YBO₂Te (No. 36); r2SCAN; elastic constant (C44) 36.4 GPa; elastic constant (C55) 15.3 GPa; elastic constant (C66) 1.6 GPa